First-principles data

Compound  Symmetry  Functional  Result
SiBr4  P21/c  r2SCAN+rVV10  Si–Br nearest-neighbor distance 2.19 Å
Pt5Ag2ZnB2  P4/mbm  r2SCAN  calculated energy band gap 0.0 eV
tetragonal MnTi2B2  P4/mbm, No. 127  r2SCAN  bulk resistivity times mean free path along the axis where the product is largest 33.1 ×10⁻¹⁶ Ω m²
monoclinic Rb4H2IBr  P2/m, No. 10  r2SCAN+rVV10  avg. Bader vol. (Rb) 31.6 Å3; avg. Bader vol. (H) 24.8 Å3; avg. Bader vol. (I) 58.0 Å3; avg. Bader vol. (Br) 47.9 Å3
monoclinic U2CrTl2S6  C2/m, No. 12  r2SCAN+rVV10  D(E_F) with spin-orbit interaction 0.48 per eV per atom
tetragonal Rh2NiMg  I-4m2, No. 119  r2SCAN  volume per atom 13 Å³ per atom
Mg4FeRh5  P4/mmm  r2SCAN  plasma energy 5.78 eV; √⟨v_F²⟩ 7.29 ×10⁵ m/s; ρ_0 × λ 11.0 ×10⁻¹⁶ Ω m²; lowest Drude plasma frequency 4.08 eV; plasma frequency along the direction where it is highest 6.47 eV; resistivity–mean free path product along the best axis 8.66 ×10⁻¹⁶ Ω m²
cubic Ga6RuLa2  Fm-3m, No. 225  r2SCAN  volume per atom 20 Å³ per atom